Within r2SCAN, Al on Si's site next to Al on Si's site in α-quartz SiO2 (P3221) (in its lowest form at each charge) (remark: the supercell may bias an open shell's anisotropy; not checked against measurements) is found to have a min eig(P<sub>ij</sub>), elastic dipole tensor, q = -1, E<sub>F</sub> − E<sub>VBM</sub> = 0 (positive for expansion) of 0.4 eV, an intermediate principal double-force moment of the defect (elastic dipole, positive = expansive), charge -1, Fermi level at the top of the valence band of 4.7 eV and a most positive principal value of the elastic dipole tensor for charge state -1, Fermi level pinned at the VBM (positive for an expansive defect) of 7.2 eV.
Within DD-r²SCAN, the Hf<sub>In</sub>–O<sub>i</sub> pair in monoclinic InGaZnO<sub>4</sub> (P2/m) (cation-ordered structure, In site coordinated by 6 O, average distance 2.19 Å, total magnetic moment 1 μB for q = +2 and 0 μB for q = +1) is found to have a generalized coordinate change ΔQ, charge states +2/+1 of 3.55 amu^½ Å and a ΔR<sub>max</sub> between charge states +2 and +1 of 0.19 Å.
Ru(acac)2(CO)2 adsorbed on Ru(10-15) precovered with 5.9 NH per nm² (1.69 nm² cell, acac: acetylacetonate) was studied in rev-vdW-DF2 (remark: this method missed its lab check on clean surfaces; the search may have missed a lower arrangement of the layer), where its binding energy to the surface (negative if bound) equals -2.24 eV.
O-deficient site (V_O) with added H close to the a-Al<sub>2</sub>O<sub>3</sub>/a-SiO<sub>2</sub> interface (2.1 Å from interface 1 on the amorphous Al<sub>2</sub>O<sub>3</sub> side) was studied in HSE06 (remark: one site in one model), where its total spin moment in charge state +1 equals 0.00 μB, its shortest bond length of the H atom, to Al, charge state +1 equals 1.647 Å and its intrinsic atomic orbital (IAO) partial charge of H in charge state +1 equals -0.28 e.
Within LDA, HfO<sub>2</sub>:La,P (6.25 and 6.25 cat%, respectively) in the monoclinic P21/c phase (no applied stress, one SQS realization with cell contents Hf<sub>28</sub>La<sub>2</sub>P<sub>2</sub>O<sub>64</sub>) (remark: not checked against measurements) is found to have a ⟨ε<sub>∞</sub>⟩ of 4.83.
The etch step (*N)2(*NH)SiF + HF(g) + NH3(g) → (*N)(*NH)SiF2 + *NH + NH3(g) (HF breaking the Si-N back bond (to *N), with NH3 as the proton's relay) on β-Si<sub>3</sub>N<sub>4</sub>(0001) with a mixed termination of 6.0 OH nm⁻² and 6.0 NH nm⁻² (1.50 nm² surface cell) was studied in transition-state theory on RPBE//r²SCAN+rVV10 (remark: r2SCAN+rVV10 missed its lab check on barriers; a proton is already shared or passed in the adsorbed state; the products lie above the transition state; the surface is metastable, as it has a lower form), where its log10 of the rate constant in s⁻¹ for reaction from the adsorbed state at 25 °C equals -8.7, its log10 of the rate constant in s⁻¹ for reaction from the adsorbed state at 250 °C equals 0.8 and its log10 of the rate constant in s⁻¹ for reaction from the adsorbed state at 600 °C equals 5.9.
the OH adsorbate on Rh(111) with an existing adlayer of 1.9 C5H4Me per nm² (surface cell area 1.57 nm²) was studied in RPBE//rev-vdW-DF2 (remark: the same calculation in rev-vdW-DF2 missed its lab check on clean surfaces), where its E<sub>f</sub> (vs. H<sub>2</sub>O(g), H<sub>2</sub>(g)) equals 0.50 eV.
B on Ga's site next to Ca on Ga's site in wurtzite GaN (P63mc) (charge 0, spin 1/2, about Cs symmetry, nucleus: N with 4 Ga at 1.94 to 1.95 Å, 2.99 Å from the atom with the most spin, mean of 2 alike) was studied in r²SCAN on HSE06 geometries (remark: in a test radical the isotropic part was over 25% off the all-electron value), where its isotropic hyperfine parameter A<sub>iso</sub> of ¹⁴N equals 5.43 MHz and its ¹⁴N anisotropic hyperfine constant b (A∥ = a + 2b) equals 3.05 MHz.
The removal of one surface atom as Ge(g) on H-passivated Ge(111), one H per top Ge, with 21.7 nm⁻² O added by adsorption (1.25 nm² surface cell) was studied in HSE06//r²SCAN+rVV10 (remark: not checked against measurements; a rebuilt layer, which a real surface needn't reach; an upper bound), where its minimum removal energy over the sites sampled, any ligands coming from the surface equals 5.21 eV.
Within r2SCAN, an O atom (bonded to 3 Ga; 3.00 Å from the defect) at interstitial H (charge -1; as a hydroxyl; nearest metals Ga at 2.5 Å, Zn at 2.6 Å, Ga at 2.7 Å, Zn at 2.8 Å and Ga at 3.0 Å) in Ga-Zn-O in the amorphous phase (Ga:Zn at. ratio 5:1) (remark: such values missed their lab check; a learned potential made the glass; metals trap two of the electrons) is found to have a ¹⁷O NMR quadrupolar coupling parameter C_Q of 5.37 MHz and an asymmetry parameter of the nuclear quadrupole interaction of 0.26.
Ba-doped polar orthorhombic HfO<sub>2</sub> (Pca2₁) with Ba on 6.25% of cation sites and charge-compensating vacancies on 3.12% of O sites ((111) film, in-plane biaxial strain -2%, a single quasi-random Hf<sub>30</sub>Ba<sub>2</sub>O<sub>62</sub> configuration) was studied in r²SCAN+rVV10, where its Born effective charge Z* of Ba (average) equals 2.88 e, its Born effective charge Z* of Hf (average) equals 5.16 e and its Born effective charge Z* of O (average) equals -2.59 e.
The point defect O<sub>i</sub> in 2H-AlN (overall spin moment 0 μB when the defect charge is 0, 1 μB when it is -1) was studied in HSE06 (remark: one charge is never the lowest (negative U); such values missed their lab check), where its Franck–Condon shift d<sub>FC</sub> in charge state 0, from the geometry of charge state -1 equals 2.76 eV.
Within optB88-vdW//rev-vdW-DF2, the surface step Si<sub>3</sub>H<sub>8</sub>* → SiH<sub>3</sub>SiH<sub>2</sub>* + SiH<sub>3</sub>* on silicon/titanium-terminated C54-TiSi<sub>2</sub>(131), cell axes a < b < c (remark: not checked against measurements; an adsorbate has partly split) is found to have a reaction energy with each species adsorbed separately of -1.31 eV.
Within PBEsol on rescaled r²SCAN geometries, the Cu-F pair (Cu on Al's site and F off-centre on a vacant Al site) in cubic Al (Fm-3m) (108-site supercell, pair separation 3.28 Å, lattice-site separation 3.99 Å, 2 common host neighbors, F coordinated by 3 Al) (remark: the same calculation in r2SCAN missed its lab check on indium's pairs in Cu and Ag; may include binding to the vacancy beside F; may not be converged with the k-mesh) is found to have an E<sub>b</sub> (positive if bound) of 0.026 eV.
An O atom (neighbours Ga at 1.85 Å (which has 4 O), In at 2.22 Å (6 O), In at 2.33 Å (6 O), In at 2.38 Å (6 O)) in In-Ga-O in the amorphous phase (In:Ga at. ratio 2:1) (defect-free, melt-quenched sample 7) was studied in r2SCAN (remark: not checked against measurements; a learned potential made the glass), where its initial-state oxygen 1s core-electron binding energy minus its mean value in the film without defects equals 0.63 eV.
The recoil ejection of Hf from the surface of fluorinated monoclinic HfO<sub>2</sub>(001) with 7.6 bridging F per nm² (kick 50° from the outward normal at a random open azimuth to the Hf atom, which has 4 Hf-O and 2 Hf-F bonds to the surface and lies 1.13 Å below the highest atom, 1.06 nm² cell at 0 K, one trajectory after a recoil of 36.23 eV) was studied in r²SCAN molecular dynamics (remark: may be off, as the trajectory didn't conserve energy well), where its ejection angle from the surface normal as the HfO<sub>2</sub> clears the surface equals 67 degrees, its translational kinetic energy of HfO<sub>2</sub> parallel to the surface at the moment of escape equals 8.63 eV, its internal kinetic energy E<sub>kin</sub>,int of HfO<sub>2</sub> on clearing the surface equals 2.41 eV, its E<sub>kin</sub> of the slab at the instant the ejected HfO<sub>2</sub> clears the surface equals 4.69 eV and its largest substrate-atom displacement u<sub>max</sub> at the instant the emitted HfO<sub>2</sub> gets clear equals 1.64 Å.
Within rev-vdW-DF2, adsorbed IrCl₃ on Ir(111) with preadsorbed Cl at 7.8 atoms/nm² (1.03 nm² cell) (remark: the layer rearranges into a higher form than its reference, and a lower one may exist; an adsorbed state may be short-lived; the search may have missed a lower arrangement of the layer) is found to have a net adsorbate charge (Bader partitioning of the electron density) of -0.30 e, a change in surface work function after adsorption of 0.19 eV and a top harmonic vibrational frequency of the adsorbed species of 347 1/cm.
the aqueous reaction H10F2N4Si4 (SMILES F[Si]1(F)N[SiH2]N[SiH2]N[SiH2]N1) + H3PO4 → SiF2(OP(O)(OH)2)(NHSiH2NHSiH2NHSiH2NH2) (1 molar in pure water, molecules treated as undissociated, explicit solvent omitted) was studied in ωB97M-V/C-PCM//B3LYP-D4 (remark: checked against only a few measurements), where its reaction free energy at 25 °C equals -28.7 kJ mol⁻¹.
Within r2SCAN, an O atom (bonded to 1 Ga and 3 Zn at 1.82 to 2.08 Å) in amorphous In-Ga-Zn-O (In:Ga:Zn = 1:1:4) (defect-free, melt-quenched sample 5) (remark: such values missed their lab check; a learned potential made the glass) is found to have a ¹⁷O NMR quadrupolar coupling parameter C_Q of -2.53 MHz and an asymmetry parameter of the nuclear quadrupole interaction of 0.50.
Within PBEsol ΔSCF on r²SCAN+rVV10 geometries, a Cl atom (bonded to B) of intact adsorbed BCl3 on hydroxylated wurtzite ZnO(0001) with a bridging OH density of 5.6 × 10¹⁴ cm⁻² (coverage = 0.92/nm2) (remark: not checked against measurements; the slab has an unscreened polarization field; at best metastable, as a reacted form is lower; a bond of the surface opens) is found to have an E<sub>B</sub>(Cl 2p3/2) − E<sub>B</sub>(Cl 2p3/2, Cl bonded to B in BCl<sub>3</sub> gas) of -4.73 eV.
Within rev-vdW-DF2, CN adsorbed on Al-terminated D023-ZrAl<sub>3</sub>(110) is found to have a net adsorbate charge (Bader partitioning of the electron density) of -1.14 e, a ΔΦ upon adsorption (1 adsorbate per 1.47 nm²) of 0.18 eV and a top harmonic vibrational frequency of the adsorbed species of 1946 1/cm.
Within RPBE//r²SCAN+rVV10, the reaction 1/2 N2(g) → N(surface) on niobium (110) surface, bare before adsorption, with 9.8 × 10¹⁴ N atoms/cm² adsorbed (0.92 nm² surface cell) (remark: r2SCAN+rVV10 missed its lab check; a rebuilt layer, which a real surface needn't reach) is found to have an average reaction energy from zero to this coverage of -2.11 eV and an incremental reaction energy, averaged from 6.5 per nm² up to this coverage of -2.03 eV.
Within r²SCAN+rVV10, the etch step (*Ge)(*Si)SiF2 + H(g) → (*Ge)SiHF2 + *Si• (H• breaking the Si-Si back bond; once the site has reacted with 1 F2) on fluorine-passivated Si<sub>0.5</sub>Ge<sub>0.5</sub>(100)-2×1 surface with a single F bonded to every dimer atom (at a site with one Si that starts bonded to F at 1.59, F at 1.59, Si at 2.34 and Ge at 2.38 Å, whose 2.34 Å bond breaks, 1.22 nm² cell) (remark: one random arrangement of the alloy) is found to have a change in zero-point energy from the separated reactants to the product of 0.21 eV.
Within LC-ωPBE-D3(BJ)/SMD//B3LYP-D4, the wet-etch scission of the Si-N bond in the silicon oxynitride cluster Si(OSiH<sub>3</sub>)<sub>2</sub>(NH<sub>2</sub>)-NHSiH<sub>3</sub> by HF plus H<sub>3</sub>PO<sub>4</sub> (explicit solvation by 3 extra waters, 1 molar etchant in preassociated form, associative channel) (remark: this method missed its lab check) is found to have a ΔG(INT3, adduct) vs. separated reactants at 25 °C of -81.6 kJ mol⁻¹, a TS4 Gibbs energy ΔG referenced to the separate reactants at 25 °C (Si–O bond rupture) of -24.0 kJ mol⁻¹, a free energy of the adduct INT4 relative to the isolated reactants at 25 °C of -35.0 kJ mol⁻¹, a Gibbs energy of the fifth transition state relative to the separated reactants (Si-O forms, 25 °C) of -1.4 kJ/mol, a Gibbs energy change from the separated reactants to the fifth intermediate (adduct) at 25 °C of -51.7 kJ mol⁻¹ and a relative free energy ΔG of the adduct intermediate Int6 at 25 °C with the separated reactants taken as zero of -61.7 kJ mol⁻¹.
The Mg<sub>C</sub>–H<sub>i</sub> pair in diamond (C) (lowest-energy configuration for each charge state) was studied in HSE06, where its Ω<sub>rel</sub> for q = -1 with E<sub>F</sub> at the valence-band maximum equals 12.9 Å³, its relaxation volume for q = -1, E<sub>F</sub> at the CBM equals 12.0 Å³, its lower bound over defect orientations of the formation energy change per unit tensile biaxial strain in the (001) plane, charge -1, Fermi level at VBM equals -677 meV/%, its biaxial strain coefficient of the defect formation energy ((001) plane, tensile positive), highest value over all orientations, charge state -1, Fermi energy at the valence-band edge equals -640 meV/%, its rate of change of the formation energy with uniaxial-stress tensile strain along [110], q = -1, Fermi energy at the valence band edge, lowest value over orientations equals -410 meV/% and its formation energy change per unit tensile strain under [110] uniaxial stress, highest value over orientations, q = -1, E<sub>F</sub> at the valence band maximum equals -223 meV/%.
antipolar orthorhombic (Pbca) HfO2 with Y on 12.5% of the cation sites and compensating vacancies on 3.12% of the O sites (clamped to the polar phase's (001) plane at +2% biaxial strain, in its own lowest orientation, one quasi-random Hf28Y4O62 cell) was studied in r2SCAN (remark: not checked against measurements), where its shortest pseudocubic lattice parameter equals 4.996 Å, its intermediate-length cell edge in the pseudocubic setting equals 5.170 Å and its longest pseudocubic axis equals 5.367 Å.
Interstitial Zn in HfB2 (P6/mmm) was studied in PBEsol on r²SCAN geometries (remark: not checked against measurements; may not be converged with the cell's size; it pushes an atom of B off its site), where its solution energy of Zn relative to bulk Zn equals 8.51 eV.
oxygen vacancy near the a-Y<sub>2</sub>O<sub>3</sub>/a-SiO<sub>2</sub> interface (site in the amorphous Y<sub>2</sub>O<sub>3</sub> film, 2.7 Å off interface 1, CN = 4 (Y)) was studied in HSE06 (remark: one site in one model; shallow levels aren't counted; the defect moves or rebonds away from this site; a lower structure may be missing), where its equilibrium trap charge state with E<sub>F</sub> at E<sub>v</sub> of a-Y<sub>2</sub>O<sub>3</sub> equals 2 e and its q(E<sub>F</sub> = E<sub>CBM</sub>), a-Y<sub>2</sub>O<sub>3</sub> equals -2 e.
Within DD-PBE0 on HSE06 geometries, the F<sub>O</sub>–V<sub>Zr</sub> pair in tetragonal ZrSiO<sub>4</sub> (I4<sub>1</sub>/amd) (charge 0, spin 1/2, about C1 symmetry, nucleus: Zr with 8 O at 1.98 to 2.41 Å, 2.41 Å from the atom with the most spin) (remark: this charge is never the stable one; the isotropic part lacks core polarization) is found to have a Zr-91 spin-dipolar hyperfine constant A<sub>dip</sub> (A∥ = A<sub>iso</sub> + 2A_dip) of 0.27 MHz.
The point defect Ga<sub>i</sub> in rhombohedral LaAlO<sub>3</sub> (ground-state configuration along the migration path) was studied in r2SCAN (remark: rough, as the host's stress is far from linear; a rival form or path lies close; not checked against measurements), where its min eig(P<sub>ij</sub>), elastic dipole tensor, q = +1, E<sub>F</sub> − E<sub>VBM</sub> = 0 (positive for expansion) equals 21.6 eV, its intermediate principal double-force moment of the defect (elastic dipole, positive = expansive), charge +1, Fermi level at the top of the valence band equals 22.8 eV and its most positive principal value of the elastic dipole tensor for charge state +1, Fermi level pinned at the VBM (positive for an expansive defect) equals 41.4 eV.
An O atom (bonded to 2 Ga and 2 Zn at 1.86 to 2.14 Å) in Ga-Zn-O in the amorphous phase (Ga:Zn at. ratio 1:1) (defect-free, melt-quenched sample 4) was studied in HSE06 on r²SCAN geometries (remark: such values missed their lab check; a learned potential made the glass), where its ¹⁷O NMR quadrupolar coupling parameter C_Q equals -2.34 MHz.
W on Zn's site with added H near the interface of amorphous Al2O3 on amorphous InGaZn4O7 (6.9 Å into the amorphous InGaZn4O7 from interface 1) was studied in HISS (remark: one site in one model; a lower state of another sort isn't counted; not checked against measurements), where its E<sub>b</sub>(H) at E<sub>F</sub> = E<sub>C</sub> of a-InGaZn<sub>4</sub>O<sub>7</sub> (vs. free H atom, E<sub>b</sub> > 0 means bound) equals 2.25 eV.